First-principles data

When a neutral In vacancy in LiZrNiIn (F-43m) (32-atom cell) is calculated with PBEsol, the calculated largest gap near E_F is 0.242 eV and the calculated electronic gap between occupied and empty levels is 0.000 eV.